Computed values

Task: estimate the r²SCAN+rVV10 result for In(CH3)3/Ru(10-10) (clean surface) (coverage 1.09 per nm², reacted: split into InCH3 (on Ru) and 2 × CH3 (on Ru), 2 In-C bonds opened) (remark: this method missed its lab check).
Answer: adsorption energy of the reacted state relative to the gas-phase molecule (negative if exothermic) -4.75 eV

Q: What does r²SCAN give for an O atom (bonded to 2 In and 2 Ga; 3.59 Å from the defect) at an O vacancy holding two H (charge +2; as one H on metal and a hydroxyl; the missing O was bonded to 2 In and 2 Ga; nearest metals Ga at 1.8 Å, In at 2.4 Å, Ga at 2.4 Å, In at 2.4 Å and Ga at 3.4 Å) in a-In-Ga-O (cation ratio In:Ga = 3:1) (remark: not checked against measurements; a learned potential made the glass; without the cell's charged background, about 0.2 eV higher per unit of positive charge; with the core hole its sign may differ)?
A: The ΔEB(O 1s, initial state) with respect to the pristine-film O average is 0.32 eV and the initial-state O 1s core-level binding energy shift relative to the same atom in the defect-free structure is 0.07 eV.

Task: estimate the rev-vdW-DF2 result for the reaction Al(EtCp)(CH3)* → Al(EtCp)* + CH3* on Al-terminated Ni2Al3(10-11) (remark: the barrier may be too low, as DFT didn't follow the whole path).
Answer: Al–C distance in the transition state, breaking bond 2.61 Å, imaginary frequency of the transition state (magnitude, rigid slab) 57 cm⁻¹, net adsorbate charge at the transition state from Bader analysis -0.82 e and ZPE correction to the forward barrier 0.05 eV

Q: What does r²SCAN+rVV10 give for the reaction GeH3C4H9(g) → GeH2C4H9* + H* (dissociative adsorption) at neighbouring atoms of two dimers in one row (bare Ge and bare Ge) on clean Ge(001)-2×1 (2.56 nm² cell)?
A: The ΔZPE‡ (transition state minus adsorbed state) is -0.05 eV, the zero-point energy correction to the transition-state energy relative to the separated reactants is -0.07 eV and the ZPE shift of the initial-state adsorption energy (before reaction) is -0.02 eV.

Task: estimate the r²SCAN+rVV10 + harmonic transition-state theory on rescaled rev-vdW-DF2 geometries and vibrations result for outward migration of boron at W(100) (1.2 B nm⁻², initial state: lowest-energy site 2.15–4.3 Å deep, final state: lowest-energy site ≤ 2.15 Å deep) (remark: not checked against measurements; a lower route may have been missed).
Answer: decadic logarithm of the 200 °C rate coefficient in s⁻¹ -7.6, decadic logarithm of the 300 °C rate coefficient in s⁻¹ -4.0 and decadic logarithm of the 400 °C rate coefficient in s⁻¹ -1.4

Task: estimate the BEEF-vdW on rev-vdW-DF2 geometries result for an ordered monolayer of the silanetriol C18H40O3Si (O-H* + R-Si(OH)3 → O-Si(OH)2R* + H2O, R = octadecyl) on hydroxylated wurtzite ZnO(0001), with 5.6 bridging OH per nm² (3.7 molecules per nm², 2 per cell) (remark: not checked against measurements; the polar slab has an unscreened field; the silanes aren't cross-linked; protons moved, so the layer isn't quite the equation's product; includes a rearrangement of the surface).
Answer: average reaction energy per adsorbate (uncoated surface and gas as reference, negative = favourable) -2.26 eV

Task: estimate the PBEsol at r²SCAN's lattice result for a nearest-neighbor Be_Ga–Zr_Ga pair in β-Ga2O3 (C1-symmetry pair on gallium sites with coordination numbers 4 and 6, Q = 0 e).
Answer: mean separation of the defect's beryllium atom from 2 neighbouring oxygen atoms 1.653 Å

Task: estimate the PBEsol on r²SCAN+rVV10 geometries result for a short-circuited W(110)/Hf0.5Zr0.5O2(001)/W(110) capacitor with a polar Pca2_1 film (8 cation planes thick, ordered alloy, bcc W strained to fit the film, single domain, polarization counted from cubic fluorite, with Sn in place of all the outermost cations at its top interface) (remark: not checked against measurements; an interface reacted; such voltages were far off in lab checks, mostly with the wrong sign).
Answer: built-in potential at zero displacement field (top minus bottom electron barrier) 0.43 V

Task: estimate the r²SCAN molecular dynamics result for the recoil ejection of SiI from the surface of Si(100)-(2×1), with one H on each dimer atom, then modified (H replaced by I: 3.4 per nm²) (kick along the outward normal to the group SiI as a whole, which has 3 Si-Si bonds to the surface and whose Si lies 2.27 Å below the highest atom, 1.18 nm² cell at 0 K, one trajectory after a recoil of 31.27 eV).
Answer: potential energy change at 62.62 fs 7.91 eV, potential energy change at 72.15 fs 8.68 eV and potential energy change at 140.83 fs 10.06 eV

Task: estimate the r²SCAN on rescaled RPBE geometries result for S trapped at a vacancy in Co (space group Fm-3m) (ferromagnetic, S next to 12 Co) (remark: not checked against measurements; this functional tends to overestimate metals' moments).
Answer: interstitial S–vacancy binding energy without zero-point correction (positive = attractive) 3.55 eV

Q: What does harmonic transition-state theory on optB88-vdW//rev-vdW-DF2 give for the reaction Si3H8* → SiH3SiH2* + SiH3* on Si-terminated IrSi(011) (axes b < a < c) precovered with 5.1 F per nm² (1.57 nm² cell) (remark: the same calculation in rev-vdW-DF2 missed its lab check on clean surfaces' barriers; the surface itself rearranges; any barrier to entering the layer is left out; only an estimate, as no saddle converged; further bonds break past the saddle)?
A: The decadic logarithm of the reactive sticking coefficient at 300 °C in the absence of blocking by the layer is -1.7.

Q: What does r²SCAN give for Pd segregant at the Ta-terminated Mo(110)/WC-type TaN(0001) coincidence interface (substitution at the most open Mo site, coverage one solute per 1.05 nm², 15 and 14 surface cells matched, relative rotation 0.4°, TaN strained 1.4% and -0.7%) (remark: not checked against measurements; an idealized interface, with no sites tried inside the TaN)?
A: The dopant or impurity segregation energy, bulk Mo substitutional site as zero (negative if trapped) is -0.49 eV.

Q: What does r²SCAN give for an O atom (neighbours Ga at 1.83 Å (which has 4 O), Ga at 1.84 Å (4 O), In at 2.46 Å (6 O); 2.91 Å from the defect) at an O vacancy (charge +1; the missing O was bonded to 3 Ga; nearest metals Ga at 1.6 Å, Ga at 1.8 Å, Ga at 2.1 Å, In at 3.1 Å and Ga at 3.6 Å) in a-In-Ga-O (cation ratio In:Ga = 1:2) (remark: not checked against measurements; a learned potential made the glass; it may ionize in a larger cell; this form is never the stable one in HSE06)?
A: The contact hyperfine parameter for O-17 is -59.5 MHz, the ¹⁷O HFC tensor principal value of least magnitude is -49.1 MHz, the principal ¹⁷O HFCC (middle in magnitude) is -49.3 MHz and the largest-magnitude principal value of the ¹⁷O hyperfine tensor is -80.1 MHz.

Q: What does r²SCAN+rVV10 give for an individual Zn adatom at the Au(111) B-step with triangular microfacets (remark: this method missed its lab check on barriers)?
A: The upper-terrace diffusion barrier (hopping) is 0.120 eV, the migration barrier along the step bottom, by hopping is 0.136 eV, the Ea for step descent by hopping (initial state at the upper step edge) is 0.158 eV, the ES barrier for descent by hopping, E_saddle(step) − E_saddle(terrace) is -0.034 eV, the step-edge exchange barrier for downward transport, referenced to the adatom at the upper edge is 0.108 eV and the ES barrier for descent by exchange, E_saddle(step) − E_saddle(terrace) is -0.084 eV.

Q: What does r²SCAN+rVV10 give for h-BN-like bulk Zn0.67Mg0.33O (layers kept flat) with 8.33% of the cations replaced by Na and 4.17% of the O atoms removed for charge compensation (stress-free, Zn28Mg16Na4O46 SQS supercell, one configuration)?
A: The cell volume normalised by the number of cation sites is 22.69 Å^3 and the lattice parameter ratio c/a is 1.248.

Q: What does PBEsol on HSE06 geometries give for a Ge vacancy (charge -1; spin moment 1 μB; 6.3 Å into the Si0.75Ge0.25 from the interface; nearest its centre are Si at 1.7 Å, Si at 2.0 Å and Ge at 2.0 Å) in a stack of SiO2/Si0.75Ge0.25(001) system with the in-plane lattice parameter fixed to that of Si (remark: atoms' shifts narrowly missed their lab check; one small model of the interface; the alloy is an ordered stand-in)?
A: The initial-state Si 2p binding energy shift due to the defect, for a single atom 1.7 Å from the defect centre is 0.53 eV, the initial-state Si 2p binding energy shift due to the defect, for a single atom 2.0 Å from the defect centre is -0.25 eV, the initial-state Ge 2p binding energy shift due to the defect, for a single atom 2.0 Å from the defect centre is -0.59 eV, the initial-state Si 2p binding energy shift due to the defect, for a single atom 2.4 Å from the defect centre is -0.35 eV, the defect-induced Si 2p XPS binding energy shift in the initial-state approximation for the one atom of the lower-valued of 2 types located 3.5 Å from the center of the defect is -0.23 eV and the initial-state Si 2p BE shift due to the defect for the atom with the higher of 2 distinct values 3.5 Å from its center is -0.17 eV.